Relaxed structures from a DFT study of La on Al's site near the interface of amorphous Al2O3 on amorphous InGaZnO4

They can include metastable forms and reference structures, such as a clean host or a free molecule. Learned potentials proposed many of the starting structures, and made any amorphous part.

A periodic cell (Al51Ga20In20LaO158Zn20), relaxed in HSE06:
270
Lattice="11 0 0 0 11 0 0 0 25.6374" pbc="T T T"
Ga 8.188 3.859 0.118
In 2.501 3.92 0.412
O 7.596 10.025 0.366
Zn 5.739 10.377 0.428
O 5.683 7.135 0.566
Zn 3.369 0.59 0.679
La 7.926 7.854 0.738
In 8.645 0.673 0.875
O 8.8 5.365 1.021
Ga 5.572 5.306 1.095
In 10.916 6.171 1.135
In 3.573 7.512 1.062
O 1.402 7.65 1.062
O 5.734 3.275 1.197
O 3.721 5.364 1.3
O 10.942 0.858 1.603
O 8.88 2.682 1.556
Zn 10.894 2.852 1.63
O 3.232 9.784 1.556
O 2.814 2.22 1.662
Zn 1.295 9.546 1.672
O 5.342 0.272 2.166
O 0.661 4.47 2.254
Ga 5.709 2.017 2.497
O 9.559 7.272 2.617
O 8.694 10.692 2.798
O 6.363 5.613 2.886
Zn 8.431 5.599 3.001
O 4.333 7.729 3.079
Ga 10.387 0.172 3.262
Ga 2.822 2.01 3.472
O 0.403 9.624 3.464
In 4.206 9.896 3.46
Zn 8.767 2.695 3.595
O 1.113 6.712 3.693
O 7.031 1.911 3.784
O 4.569 2.651 3.857
Ga 10.699 7.863 3.923
Zn 4.985 4.67 3.996
Ga 1.3 4.863 3.967
O 2.809 0.332 4.167
O 9.172 4.402 4.325
Zn 2.916 7.105 4.272
O 1.653 3.016 4.404
In 6.021 7.374 4.371
O 6.045 9.449 4.374
O 10.147 1.505 4.473
In 7.485 10.901 4.496
O 3.192 5.17 4.563
Zn 1.567 10.057 5.035
O 7.865 6.945 5.164
O 3.015 8.811 5.165
Ga 5.676 2.372 5.491
O 6.146 4.171 5.538
Zn 0.066 2.831 5.668
O 10.648 8.061 5.718
O 0.777 4.855 5.867
O 8.87 10.16 5.876
In 8.193 5.021 6.008
O 6.641 0.958 6.13
O 5.043 6.808 6.153
In 2.726 3.974 6.316
O 4.094 2.262 6.545
Zn 0.289 6.497 6.711
In 8.734 8.221 6.73
O 0.938 10.659 6.791
In 3.909 8.283 6.981
In 9.908 0.417 7.132
Zn 2.734 0.86 7.075
O 1.445 2.489 7.189
O 9.697 2.515 7.16
Zn 5.58 5.354 7.407
O 9.416 6.246 7.403
O 4.211 10.356 7.378
O 1.802 7.594 7.619
O 7.395 4.432 7.833
In 6.384 10.83 7.843
O 7.022 8.808 7.865
Ga 0.888 9.183 7.925
O 3.92 4.449 7.961
Ga 4.33 2.691 8.513
O 10.165 8.915 8.514
O 8.364 0.386 8.571
In 8.022 2.567 8.579
O 6.01 1.908 8.69
In 0.217 3.058 8.796
Zn 8.535 5.536 9.038
O 3.277 1.152 9.082
O 4.203 8.294 9.09
O 5.885 6.073 9.302
Ga 3.863 10.184 9.268
O 10.865 1.012 9.351
O 1.964 9.718 9.385
Zn 2.259 7.541 9.607
O 9.436 3.84 9.662
In 6.292 8.106 9.677
Zn 1.594 0.526 10.006
O 1.607 3.928 10.031
O 5.62 10.421 9.954
Ga 9.975 7.972 10.134
O 8.314 7.095 10.235
O 4.464 3.401 10.366
Ga 4.686 5.255 10.403
O 0.465 6.966 10.435
In 9.335 0.239 10.557
Zn 5.976 1.42 10.601
O 7.924 1.777 10.748
O 3.194 6.376 10.805
Ga 2.806 3.03 11.18
O 9.738 9.384 11.359
O 2.079 1.417 11.606
In 1.201 5.374 11.646
In 9.154 3.104 11.73
O 3.44 9.317 11.824
Zn 7.501 6.386 12
Ga 4.241 7.481 12.005
O 5.952 8.407 11.988
O 5.415 5.89 12.053
O 5.194 1.223 12.311
O 10.953 3.726 12.309
Zn 5.085 10.303 12.297
O 10.101 1.032 12.542
O 2.816 4.219 12.549
O 8.095 4.666 12.488
Ga 0.915 1.249 12.992
Ga 9.833 8.928 13.18
O 8.332 7.776 13.283
Ga 2.331 9.108 13.303
O 0.581 8.285 13.436
Zn 4.341 4.855 13.471
O 3.267 7.34 13.527
Ga 5.968 2.022 13.722
O 0.617 5.64 13.685
O 7.833 2.212 13.807
Ga 6.719 8.45 13.83
O 1.577 10.764 13.847
O 5.886 3.82 14.043
Al 0.081 4.027 14.101
Al 7.741 4.093 14.113
O 6.298 10.208 14.054
O 0.901 2.462 14.33
Al 0.69 7.017 14.69
O 9.56 9.967 14.666
In 9.304 1.058 14.798
O 9.449 3.867 14.865
O 7.456 5.599 15.082
O 3.187 9.262 15.058
O 5.744 7.617 15.243
Al 3.678 7.533 15.339
O 5.34 1.453 15.4
O 4.15 5.711 15.36
Al 2.02 10.466 15.585
O 10.248 7.259 15.653
Al 6.195 10.926 15.665
O 3.095 3.422 15.813
O 2.02 6.802 15.771
Al 5.832 5.73 15.875
Al 8.678 6.508 16.032
Al 1.435 2.531 16.059
O 0.717 4.269 16.084
Al 2.504 5.083 16.108
O 7.823 0.334 16.212
Al 9.887 8.989 16.201
O 2.284 1.018 16.27
O 8.193 8.243 16.317
O 0.586 9.65 16.29
Al 4.615 2.774 16.418
O 10.527 1.88 16.455
Al 9.802 3.576 16.666
O 5.748 4.124 16.797
O 5.578 9.748 16.789
Al 6.551 8.231 16.957
O 8.073 2.828 17.23
O 8.928 5.16 17.192
O 4.012 7.683 17.328
O 6.647 6.41 17.409
Al 7.288 4.348 17.625
O 2.805 10.181 17.647
Al 7.878 1.173 17.76
O 4.303 1.946 17.928
O 2.583 5.238 17.887
Al 4.262 9.335 17.88
O 1.555 2.579 18.029
Al 1.095 9.58 17.983
Al 2.669 1.05 18.114
O 10.156 9.058 18.272
Al 2.825 6.9 18.413
O 10.329 3.497 18.464
Al 1.148 4.316 18.546
O 1.422 7.96 18.524
Al 10.888 1.767 18.55
O 0.9 0.197 18.718
O 6.496 0.552 18.654
O 9.334 0.773 18.668
O 0.106 5.749 18.716
O 6.847 8.541 18.719
Al 9.474 5.06 19.165
Al 7.24 6.827 19.156
Al 10.749 7.416 19.165
O 7.516 4.754 19.328
O 8.985 6.861 19.334
Al 5.109 1.474 19.467
Al 9.436 10.216 19.474
O 4.634 9.47 19.597
Al 6.397 9.956 19.834
O 3.352 0.85 19.871
O 3.45 6.781 20.081
O 1.788 4.265 20.297
O 0.418 1.839 20.398
O 6.004 2.836 20.366
O 6.008 6.376 20.356
O 8.046 10.217 20.503
Al 0.98 0.143 20.581
Al 6.22 4.62 20.764
O 2.047 9.709 20.759
O 10.531 10.137 20.799
O 5.665 0.392 20.93
O 9.844 4.679 20.863
O 0.263 7.381 20.865
Al 3.73 10.352 20.918
Al 2.967 5.391 21.022
Al 5.062 7.55 21.288
Al 1.19 3.005 21.392
O 6.311 8.834 21.507
O 4.39 4.509 21.605
Al 1.849 8.025 21.645
Al 6.66 1.744 21.673
Al 0.155 5.737 21.719
O 3.674 8.473 22.03
O 8.27 2.458 22.159
O 1.911 6.192 22.164
Al 7.666 9.721 22.17
O 7.197 4.899 22.293
O 2.573 2.427 22.38
Al 8.92 4.3 22.361
O 0.817 0.301 22.518
Al 10.774 9.827 22.512
O 3.767 0.033 22.625
O 0.4 3.931 22.626
Al 4.068 3.262 22.819
O 9.865 5.956 22.922
O 9.173 9.088 22.907
O 7.193 0.287 23.017
O 5.504 2.212 23.009
O 5.213 6.843 23.064
O 0.857 8.587 23.124
Al 2.334 0.835 23.182
Al 5.3 0.251 23.541
Al 8.448 1.659 23.735
Al 6.591 5.928 23.658
Al 9.413 7.434 23.661
Al 4.297 8.265 23.71
O 9.263 3.716 24.162
O 7.777 7.099 24.171
Al 0.044 3.951 24.321
O 5.298 9.594 24.269
O 9.722 0.803 24.611
O 4.005 3.558 24.558
O 2.923 8.031 24.744
O 2.133 0.814 24.862
Al 1.073 8.339 24.938
Al 5.61 2.76 25.049
O 6.492 4.694 25.012
O 7.388 2.185 25.073
O 5.001 1.027 25.158
O 0.957 5.146 25.215
O 10.308 7.599 25.161
Al 0.416 0.739 25.389
O 0.522 2.634 25.391
O 0.552 9.944 25.557

A periodic cell (Al51Ga20In20LaO158Zn20, charge -1, net moment 1 μB), relaxed in HSE06:
270
Lattice="11 0 0 0 11 0 0 0 25.6374" pbc="T T T"
Ga 8.187 3.87 0.122
O 7.555 10.018 0.308
In 2.48 3.926 0.395
O 5.676 7.132 0.547
Zn 5.691 10.34 0.456
Zn 3.346 0.613 0.664
La 7.919 7.865 0.726
In 8.588 0.685 0.816
O 8.791 5.372 1.03
In 3.558 7.495 1.04
Ga 5.563 5.301 1.076
In 10.904 6.184 1.141
O 1.393 7.666 1.055
O 5.706 3.269 1.173
O 3.712 5.358 1.268
O 8.906 2.683 1.524
O 3.245 9.811 1.516
O 10.992 0.882 1.611
Zn 10.902 2.866 1.62
O 2.835 2.236 1.66
Zn 1.303 9.562 1.666
O 5.415 0.227 2.229
O 0.695 4.483 2.217
Ga 5.672 2.016 2.473
O 9.538 7.291 2.607
O 8.688 10.679 2.681
O 6.34 5.587 2.858
Zn 8.414 5.639 3.047
O 4.266 7.706 3.048
Ga 10.359 0.149 3.211
O 0.393 9.624 3.447
Ga 2.77 2.022 3.473
In 4.138 9.876 3.455
Zn 8.769 2.711 3.562
O 7.058 1.924 3.675
O 1.074 6.72 3.668
O 4.54 2.628 3.853
Ga 1.301 4.88 3.948
Ga 10.672 7.885 3.92
Zn 4.974 4.643 3.974
O 2.753 0.333 4.128
O 9.23 4.389 4.315
Zn 2.872 7.1 4.263
In 7.326 10.874 4.274
O 1.578 3.03 4.38
In 5.953 7.315 4.353
O 5.954 9.377 4.362
O 10.122 1.43 4.513
O 3.186 5.162 4.545
O 7.823 6.849 5.089
O 2.952 8.813 5.139
Zn 1.528 10.089 5.06
Ga 5.599 2.384 5.502
O 6.148 4.151 5.506
O 8.73 10.066 5.601
Zn 0.05 3.007 5.684
O 10.587 8.088 5.715
O 0.814 4.948 5.872
O 6.535 0.909 5.975
In 8.209 4.953 6.016
O 4.983 6.826 6.162
In 2.728 4.053 6.373
In 9.765 0.555 6.56
O 4.051 2.309 6.576
In 8.628 8.2 6.61
Zn 0.259 6.564 6.752
O 0.812 10.73 6.767
O 9.647 2.636 7.039
In 3.825 8.312 6.97
Zn 2.652 0.94 7.129
O 1.416 2.568 7.204
O 4.126 10.405 7.335
Zn 5.589 5.419 7.429
O 9.378 6.288 7.403
O 1.699 7.719 7.655
In 6.336 10.831 7.716
O 7.359 4.449 7.839
O 7.019 8.823 7.836
O 3.95 4.488 7.996
Ga 0.795 9.327 7.998
O 8.398 0.436 8.196
In 8.043 2.567 8.533
Ga 4.364 2.723 8.553
O 6.033 1.891 8.661
O 10.109 9.073 8.725
In 0.214 3.064 8.85
Zn 8.525 5.528 9.046
O 3.277 1.199 9.124
O 4.167 8.344 9.066
Ga 3.85 10.243 9.23
O 5.894 6.133 9.313
O 1.949 9.799 9.417
O 10.907 1.136 9.6
Zn 2.261 7.615 9.623
O 9.395 3.801 9.659
In 6.28 8.16 9.678
O 5.647 10.409 9.852
O 1.675 3.926 10.029
In 9.328 10.913 10.028
Zn 1.616 0.557 10.17
Ga 9.983 7.924 10.234
O 8.329 7.062 10.277
O 4.52 3.437 10.381
Ga 4.712 5.291 10.415
O 0.502 6.96 10.457
Zn 6.093 1.284 10.573
O 8.052 1.502 10.638
O 3.227 6.427 10.804
Ga 2.868 3.037 11.193
O 9.76 9.39 11.403
In 1.25 5.37 11.626
O 2.175 1.445 11.743
In 9.186 2.843 11.731
O 3.417 9.345 11.874
Zn 7.561 6.272 12.005
Ga 4.253 7.514 12.018
O 5.927 8.471 11.991
O 5.462 5.923 12.066
O 10.944 3.729 12.196
O 5.253 1.225 12.279
O 8.147 4.52 12.444
Zn 5.042 10.324 12.395
O 2.864 4.265 12.533
O 10.171 1.145 12.872
Ga 0.997 1.304 13.133
Ga 9.831 8.931 13.205
O 8.34 7.737 13.276
Ga 2.324 9.111 13.355
Zn 4.367 4.897 13.478
O 3.294 7.332 13.547
O 0.593 8.272 13.469
Ga 5.966 2.038 13.72
O 0.634 5.602 13.704
O 7.819 2.192 13.847
Ga 6.728 8.433 13.798
Al 0.028 3.999 13.936
O 1.607 10.775 13.933
O 5.895 3.836 14.045
Al 7.778 4.052 14.098
O 6.302 10.191 14.069
O 1.048 2.64 14.374
Al 0.709 6.983 14.704
O 9.552 9.911 14.714
In 9.329 1.027 14.834
O 9.512 3.868 14.872
O 7.497 5.567 15.069
O 3.211 9.248 15.092
O 5.777 7.602 15.241
O 5.338 1.442 15.394
O 4.181 5.709 15.39
Al 3.709 7.522 15.354
O 10.274 7.221 15.675
Al 2.058 10.453 15.661
Al 6.212 10.924 15.667
O 2.044 6.785 15.784
O 3.124 3.437 15.885
Al 5.873 5.695 15.866
Al 8.7 6.479 16.04
Al 1.462 2.561 16.124
O 7.835 0.318 16.229
Al 2.556 5.094 16.177
Al 9.911 8.948 16.221
O 2.302 1.032 16.299
O 0.604 9.627 16.327
Al 4.637 2.755 16.439
O 0.769 4.284 16.416
O 8.222 8.204 16.355
O 10.58 1.881 16.463
Al 9.862 3.576 16.686
O 5.783 4.094 16.798
O 5.599 9.743 16.791
Al 6.563 8.212 16.949
O 8.104 2.799 17.228
O 8.941 5.136 17.203
O 4.039 7.688 17.344
O 6.66 6.388 17.404
Al 7.317 4.311 17.631
O 2.813 10.173 17.646
Al 7.896 1.154 17.774
O 4.33 1.92 17.944
Al 4.284 9.342 17.88
O 2.661 5.261 17.951
Al 1.102 9.561 18.019
Al 2.682 1.046 18.145
O 1.581 2.543 18.107
O 10.174 9.032 18.305
Al 1.137 4.332 18.436
O 10.313 3.47 18.507
Al 2.87 6.919 18.452
Al 10.906 1.759 18.588
O 1.448 7.949 18.565
O 6.516 0.534 18.672
O 9.353 0.749 18.675
O 0.099 5.75 18.723
O 6.842 8.522 18.719
O 0.908 0.173 18.752
Al 9.483 5.042 19.177
Al 7.243 6.809 19.15
Al 10.75 7.401 19.186
O 7.52 4.725 19.333
O 8.982 6.843 19.353
Al 5.123 1.45 19.483
Al 9.445 10.197 19.491
O 4.635 9.462 19.602
Al 6.403 9.933 19.84
O 3.369 0.83 19.888
O 3.491 6.8 20.123
O 1.764 4.29 20.282
O 0.406 1.817 20.432
O 6.006 2.815 20.38
O 6.018 6.36 20.356
O 8.05 10.194 20.512
Al 0.975 0.128 20.608
Al 6.221 4.604 20.757
O 2.046 9.7 20.776
O 10.527 10.124 20.826
O 5.671 0.37 20.943
O 9.842 4.677 20.878
O 0.26 7.369 20.885
Al 3.735 10.332 20.939
Al 2.964 5.383 21.01
Al 5.046 7.534 21.273
Al 1.197 3.018 21.365
O 6.308 8.815 21.51
O 4.389 4.496 21.589
Al 6.662 1.723 21.686
Al 0.171 5.716 21.723
Al 1.846 8.021 21.661
O 3.68 8.491 22.035
O 8.269 2.458 22.144
O 1.928 6.192 22.168
Al 7.657 9.712 22.18
O 7.191 4.892 22.291
O 2.576 2.421 22.354
Al 8.909 4.301 22.354
O 0.817 0.285 22.538
Al 10.764 9.824 22.539
O 3.77 0.038 22.64
O 0.425 3.932 22.621
Al 4.065 3.255 22.805
O 9.883 5.934 22.946
O 9.163 9.08 22.922
O 7.193 0.286 23.02
O 5.505 2.209 23.021
O 5.198 6.829 23.057
O 0.845 8.575 23.134
Al 2.333 0.843 23.176
Al 5.304 0.24 23.559
Al 8.472 1.702 23.731
Al 6.581 5.924 23.65
Al 9.414 7.422 23.661
Al 4.295 8.256 23.707
O 9.256 3.688 24.147
O 7.774 7.085 24.158
Al 0.038 3.974 24.305
O 5.288 9.583 24.274
O 3.992 3.551 24.541
O 9.725 0.81 24.602
O 2.914 8.025 24.732
O 2.124 0.841 24.854
Al 1.063 8.342 24.942
Al 5.6 2.756 25.034
O 6.49 4.686 25
O 7.386 2.185 25.069
O 5.002 1.018 25.177
O 0.94 5.172 25.2
O 10.292 7.611 25.168
Al 0.413 0.754 25.391
O 0.522 2.656 25.377
O 0.552 9.957 25.547

A periodic cell (Al52Ga20In20O158Zn20), relaxed in r2SCAN:
270
Lattice="11 0 0 0 11 0 0 0 25.6374" pbc="T T T"
Ga 8.143 3.761 0.249
O 5.612 7.255 0.448
O 7.234 9.766 0.426
In 2.477 4 0.495
Zn 3.25 0.686 0.681
In 8.446 0.455 0.782
Ga 5.679 5.386 1.047
Zn 5.468 10.367 0.96
O 8.937 5.172 1.068
In 10.839 6.265 1.125
In 3.533 7.506 1.127
O 1.435 7.733 1.142
O 5.84 3.233 1.166
O 3.833 5.394 1.29
O 3.483 9.899 1.544
O 8.873 2.49 1.56
O 0.181 0.93 1.715
O 2.973 2.288 1.693
Zn 10.841 2.919 1.669
Zn 1.364 9.614 1.722
O 0.8 4.503 2.178
O 5.634 0.309 2.622
Ga 5.777 2.142 2.598
O 9.671 7.223 2.669
O 8.693 10.755 2.712
O 6.386 5.621 2.823
Zn 8.457 5.72 2.946
O 4.351 7.772 3.098
Ga 10.392 0.199 3.228
Ga 2.826 2.055 3.504
O 0.426 9.653 3.465
Zn 8.858 2.738 3.579
In 4.183 9.911 3.664
O 1.212 6.754 3.753
O 7.097 2.118 3.882
O 4.572 2.715 3.906
Ga 1.333 4.907 3.943
Ga 10.755 7.868 3.949
Zn 5.021 4.727 3.973
O 2.764 0.374 4.194
O 9.294 4.443 4.275
In 6.086 7.379 4.342
In 7.346 10.944 4.343
O 1.592 3.047 4.361
Zn 2.999 7.101 4.382
O 10.143 1.432 4.582
O 3.23 5.157 4.554
O 5.972 9.427 4.636
Zn 1.498 10.087 5.078
O 7.906 6.918 5.153
O 2.971 8.856 5.194
Ga 5.724 2.461 5.528
O 6.166 4.272 5.545
Zn 0.095 2.958 5.668
O 10.701 8.138 5.75
O 8.776 10.112 5.671
O 0.834 4.923 5.888
In 8.297 4.993 5.994
O 6.659 0.996 6.091
O 4.989 6.819 6.098
In 2.772 4.058 6.369
O 4.125 2.332 6.572
In 9.807 0.542 6.723
Zn 0.331 6.559 6.739
In 8.739 8.248 6.7
O 0.868 10.744 6.79
In 3.939 8.328 6.996
Zn 2.727 0.919 7.087
O 9.711 2.642 7.091
O 1.482 2.538 7.179
Zn 5.635 5.398 7.355
O 9.457 6.268 7.405
O 4.192 10.416 7.367
O 1.8 7.675 7.63
O 7.421 4.445 7.818
O 7.022 8.819 7.844
In 6.399 10.846 7.786
Ga 0.839 9.265 7.929
O 3.979 4.515 8.03
O 8.447 0.421 8.386
Ga 4.369 2.719 8.534
O 10.132 8.936 8.541
In 8.059 2.579 8.559
O 6.042 1.912 8.673
In 0.241 3.094 8.795
Zn 8.538 5.547 9.029
O 3.298 1.188 9.103
O 4.21 8.34 9.106
O 5.916 6.119 9.246
Ga 3.871 10.233 9.274
O 1.952 9.766 9.382
O 10.913 1.127 9.471
Zn 2.256 7.597 9.603
O 9.448 3.861 9.666
In 6.319 8.146 9.688
O 5.66 10.441 9.928
Zn 1.617 0.558 10.05
O 1.679 3.934 10.02
Ga 9.983 7.943 10.127
O 8.317 7.087 10.238
Ga 4.688 5.278 10.303
In 9.351 0.16 10.388
O 4.522 3.41 10.384
O 0.485 6.962 10.42
Zn 6.003 1.412 10.587
O 7.955 1.702 10.685
O 3.2 6.386 10.765
Ga 2.858 3.026 11.194
O 9.748 9.373 11.338
In 1.222 5.363 11.625
O 2.161 1.407 11.655
In 9.19 3.014 11.713
O 3.439 9.331 11.793
O 5.44 5.899 11.992
Zn 7.513 6.335 11.973
Ga 4.251 7.486 11.962
O 5.952 8.435 11.967
O 5.181 1.228 12.284
O 10.996 3.676 12.282
Zn 5.084 10.31 12.292
O 8.13 4.619 12.449
O 10.097 1.014 12.577
O 2.827 4.222 12.565
Ga 0.917 1.251 12.976
Ga 9.834 8.926 13.153
O 8.343 7.746 13.259
Ga 2.331 9.107 13.277
Zn 4.37 4.881 13.418
O 0.585 8.272 13.411
O 3.281 7.334 13.491
Ga 5.949 2.027 13.701
O 0.599 5.622 13.666
O 7.814 2.191 13.777
Ga 6.727 8.433 13.794
O 1.561 10.75 13.838
O 5.89 3.832 14.019
O 6.296 10.193 14.033
Al 0.089 3.999 14.073
Al 7.757 4.068 14.078
O 0.916 2.444 14.335
Al 0.687 7.002 14.665
O 9.557 9.937 14.656
In 9.318 1.045 14.76
O 9.458 3.818 14.843
O 3.184 9.248 15.05
O 7.475 5.576 15.054
O 5.749 7.597 15.219
O 4.15 5.694 15.337
Al 3.683 7.516 15.31
O 5.333 1.438 15.382
O 10.259 7.24 15.65
Al 2.007 10.452 15.568
Al 6.195 10.91 15.643
O 2.02 6.79 15.745
O 3.091 3.402 15.815
Al 5.84 5.688 15.836
Al 8.689 6.486 16.014
Al 1.438 2.51 16.061
O 0.708 4.254 16.088
Al 2.501 5.066 16.089
O 7.827 0.306 16.196
Al 9.885 8.971 16.186
O 2.29 0.994 16.275
O 8.196 8.219 16.314
O 0.585 9.631 16.302
Al 4.609 2.75 16.41
O 10.546 1.857 16.474
Al 9.818 3.561 16.652
O 5.751 4.092 16.776
O 5.572 9.733 16.775
Al 6.542 8.203 16.924
O 8.081 2.8 17.206
O 8.937 5.14 17.18
O 4.01 7.659 17.313
O 6.646 6.372 17.388
Al 7.293 4.317 17.607
Al 7.874 1.147 17.744
O 2.803 10.166 17.675
O 4.308 1.933 17.931
O 2.578 5.222 17.873
Al 4.257 9.309 17.867
O 1.559 2.562 18.037
Al 1.097 9.563 17.998
Al 2.668 1.036 18.121
O 10.16 9.034 18.297
Al 2.834 6.875 18.408
Al 10.88 1.753 18.54
O 10.326 3.485 18.473
Al 1.16 4.297 18.561
O 1.434 7.945 18.572
O 0.886 0.183 18.737
O 6.489 0.526 18.651
O 9.323 0.759 18.671
O 6.825 8.506 18.695
O 0.116 5.734 18.759
Al 7.228 6.794 19.131
Al 9.473 5.029 19.17
Al 10.732 7.402 19.182
O 7.521 4.68 19.323
O 8.968 6.827 19.328
Al 5.109 1.46 19.473
Al 9.435 10.205 19.478
O 4.608 9.394 19.604
Al 6.378 9.918 19.801
O 3.347 0.85 19.885
O 3.498 6.717 20.066
O 1.815 4.227 20.303
O 6.011 6.31 20.332
O 0.396 1.85 20.413
O 5.995 2.766 20.444
O 8.023 10.184 20.482
Al 0.956 0.157 20.599
Al 6.212 4.559 20.756
O 2.049 9.746 20.788
O 10.504 10.153 20.831
O 5.597 0.318 20.913
O 9.828 4.697 20.896
O 0.183 7.419 20.908
Al 3.757 10.367 20.927
Al 2.954 5.367 21.048
Al 5.002 7.519 21.156
Al 1.183 3.006 21.417
O 6.301 8.742 21.47
O 4.372 4.465 21.644
Al 1.791 8.067 21.647
Al 6.618 1.627 21.766
Al 0.082 5.787 21.79
O 3.636 8.408 21.99
O 1.872 6.218 22.145
Al 7.647 9.653 22.124
O 8.248 2.383 22.179
O 7.186 4.859 22.3
O 2.575 2.386 22.387
Al 8.897 4.277 22.36
O 0.783 0.333 22.545
Al 10.74 9.85 22.548
O 0.398 3.966 22.652
O 3.786 10.925 22.736
Al 4.06 3.224 22.869
O 7.069 0.135 23.011
O 9.732 5.967 23
O 5.16 6.731 23.035
O 9.144 9.08 22.951
O 5.48 2.148 23.111
O 0.896 8.67 23.136
Al 2.332 0.797 23.19
Al 6.574 5.884 23.63
Al 4.178 8.091 23.635
Al 5.33 0.044 23.662
Al 8.617 1.85 23.816
Al 9.336 7.462 23.813
O 9.254 3.613 24.153
O 7.6 7.28 24.198
O 5.393 9.28 24.227
Al 0.047 3.99 24.358
O 4.002 3.478 24.629
O 9.697 0.738 24.696
O 2.894 8.008 24.767
O 2.106 0.896 24.863
O 6.564 4.767 25.05
Al 1.082 8.375 24.956
O 7.375 2.102 25.075
Al 5.57 2.6 25.071
O 10.44 7.596 25.12
O 0.975 5.205 25.201
Al 6.628 8.375 25.206
O 5.034 0.824 25.278
O 0.467 2.665 25.43
Al 0.415 0.785 25.488
O 0.624 9.993 25.614
